Calculated properties

| Formula | Symmetry | System | Theory | Remark | Result |
|---|---|---|---|---|---|
| Hf2S3Se | Cm | sheet, 2 layers | PBE+D3(BJ) | - | hole eff. mass (directional harmonic avg.) 0.221 m_0 |
| Pb2SeS | - | two-dimensional crystal | DFT (PBE) | - | hole eff. mass (directional harmonic avg.) 0.158 m_0 |
| AlInGa6As8 | No. 6 | - | DFT (LDA) | - | hole eff. mass (directional harmonic avg.) 0.080 m_0; energy relative to the composition-weighted average of InGa3As4 and AlGa3As4 in their R3m forms -1.382 meV per atom |
| WMoO6 | No. 26 | two-dimensional crystal, 2-layer stack | rev-vdW-DF2 | - | hole eff. mass (directional harmonic avg.) 1.212 m_0 |
| Mg4SeSTe2 | No. 6 | - | DFT (LDA) | doubtful | hole eff. mass (directional harmonic avg.) 0.489 m_0 |
| InGa4Al3As8 | No. 6 | - | r²SCAN+D3(BJ) | - | hole eff. mass (directional harmonic avg.) 0.177 m_0 |
| Ga4ScAl3P8 | No. 42 | - | SCAN | - | hole eff. mass (directional harmonic avg.) 0.461 m_0 |
| Ge5STe4 | Cm | - | GLLB-SC | - | hole eff. mass (directional harmonic avg.) 0.249 m_0 |
| BiSbSe2S | No. 160 | - | r²SCAN+D3(BJ) | - | hole eff. mass (directional harmonic avg.) 0.293 m_0 |
| InGaS3 | No. 161 | - | DFT (PBEsol) | - | hole eff. mass (directional harmonic avg.) 0.611 m_0; shear modulus (VRH average) 23.47 GPa; E_Hill 64.28 GPa; elastic modulus C11 134.6 GPa; elastic modulus C12 79.85 GPa; elastic modulus C13 48.70 GPa |
| TiSnGe4O12 | C2 | - | DFT (r2SCAN) | - | hole eff. mass (directional harmonic avg.) 2.533 m_0; energy relative to the composition-weighted average of TiGe2O6 and SnGe2O6 in their C2/c forms -0.784 meV per atom |
| SnSe2 | No. 43 | - | DFT (r2SCAN) | - | hole eff. mass (directional harmonic avg.) 0.489 m_0 |